Computed values

monoclinic HfO2 (P21/c), F dopant on an O site adjacent to a Nb dopant on a Hf site, charge -1, spin 1/2, on the O site with 3 Hf at a mean 2.08 Å, about C1 symmetry, nucleus: Hf with 7 O at 2.05 to 2.26 Å, 5.69 Å from the atom with the most spin by PBEsol on HSE06 geometries (remark: this charge is never the stable one) => net spin on the atom (in its Voronoi cell) -0.004 electrons
diamond cubic Si (Fd-3m), Bi on Si's site next to Pt on Si's site, charge 0, spin 1/2, about Cs symmetry, nucleus: Si with 4 Si at 2.34 to 2.36 Å, 3.61 Å from the atom with the most spin, mean of 2 alike by DD-PBE0 on HSE06 geometries (remark: the ground state is unsure) => net spin on the atom (in its Voronoi cell) 0.021 electrons
ZrHfO4 (Pc), Co dopant on a Hf site, polar orthorhombic phase, Hf and Zr in alternate (001) planes, charge -3, spin 1, about C1 symmetry, nucleus: O with 2 Zr at 1.97 to 2.04 Å, 1 Co at 2.02 Å and 1 Hf at 2.88 Å, 2.02 Å from the atom with the most spin by r²SCAN on HSE06 geometries => net spin on the atom (in its Voronoi cell) 0.013 electrons
hafnon (HfSiO4), La dopant on a Hf site adjacent to an O vacancy defect, charge 0, spin 1/2, about Cs symmetry, nucleus: Hf with 7 O at 2.04 to 2.25 Å, 3.16 Å from the atom with the most spin by PBEsol on HSE06 geometries (remark: this charge is never the stable one) => net spin on the atom (in its Voronoi cell) 0.048 electrons
diamond-cubic Ge (Fd-3m), Cu on Ge's site, at the measured lattice, charge -2, spin 1/2, about Cs symmetry, nucleus: Ge with 4 Ge at 2.45 to 2.47 Å, 5.95 Å from the atom with the most spin, mean of 2 alike by r²SCAN on HSE06 geometries (remark: probably depends on the cell's size; sensitive to the k-mesh) => net spin on the atom (in its Voronoi cell) 0.037 electrons
4H-SiC (P63mc), F on C's site next to Ti on Si's site, 4H polytype, charge 0, spin 1/2, on the hexagonal site of Si and the quasi-cubic site of C, about Cs symmetry, nucleus: Si with 4 C at 1.88 to 1.90 Å, 5.21 Å from the atom with the most spin, mean of 2 alike by PBEsol on HSE06 geometries => net spin on the atom (in its Voronoi cell) 0.014 electrons
zincblende SiGe, Mn dopant on a Si site, an ordered alloy, charge 0, spin 3/2, about C3v symmetry, nucleus: Si with 4 Ge at 2.40 to 2.41 Å, 3.92 Å from the atom with the most spin, mean of 6 alike by PBEsol on HSE06 geometries (remark: may be spin-contaminated; sensitive to the k-mesh) => net spin on the atom (in its Voronoi cell) -0.012 electrons
monoclinic ZrO2, N dopant on an O site adjacent to a Nb dopant on a Zr site, charge +1, spin 1/2, on the O site with 3 Zr at a mean 2.09 Å, about C1 symmetry, nucleus: Zr with 6 O at 2.06 to 2.25 Å and 1 N at 2.19 Å, 2.19 Å from the atom with the most spin by r²SCAN on HSE06 geometries (remark: this charge is never the stable one) => net spin on the atom (in its Voronoi cell) -0.001 electrons
zincblende GaAs (F-43m), Ga on the As site adjacent to an O dopant on an As site, charge 0, spin 1/2, about C1 symmetry, nucleus: Ga with 4 Ga at 2.37 to 2.50 Å, part of the defect and with the most spin by PBEsol on HSE06 geometries => net spin on the atom (in its Voronoi cell) 0.197 electrons
cubic MgO (Fm-3m), Nb dopant on a Mg site, charge +2, spin 1/2, about D4h symmetry, nucleus: Nb with 6 O at 2.00 to 2.09 Å, part of the defect and with the most spin by HSE06 => net spin on the atom (in its Voronoi cell) 0.761 electrons, net s spin on the atom (in its PAW sphere) 0.005 electrons, net p spin on the atom (in its PAW sphere) 0.006 electrons, net d spin on the atom (in its PAW sphere) 0.755 electrons
wurtzite GaN (P63mc), Ca on Ga's site next to Sn on Ga's site, charge +1, spin 1/2, about C1 symmetry, nucleus: Ga with 4 N at 1.93 to 1.95 Å, 4.65 Å from the atom with the most spin by PBEsol on HSE06 geometries => net spin on the atom (in its Voronoi cell) 0.003 electrons
hexagonal La2O3 (P-3m1), Co on La's site, charge +3, spin 5/2, about Cs symmetry, nucleus: La with 7 O at 2.35 to 2.69 Å, 3.97 Å from the atom with the most spin, mean of 2 alike by DD-PBE0 on HSE06 geometries (remark: a lower, rearranged state exists) => net spin on the atom (in its Voronoi cell) 0.004 electrons
tetragonal ZrSiO4 (I41/amd), La dopant on a Zr site, charge +1, spin 1, about C1 symmetry, nucleus: La with 8 O at 2.30 to 2.60 Å, part of the defect, 4.86 Å from the atom with the most spin by r²SCAN on HSE06 geometries (remark: the defect's images may have set the spin's place) => net spin on the atom (in its Voronoi cell) 0.013 electrons
rutile SnO2 (P42/mnm), Nb on Sn's site next to a vacancy of Sn, charge -2, spin 1/2, about C1 symmetry, nucleus: Nb with 6 O at 1.80 to 2.17 Å, part of the defect, 5.02 Å from the atom with the most spin by PBEsol on HSE06 geometries => net spin on the atom (in its Voronoi cell) 0.000 electrons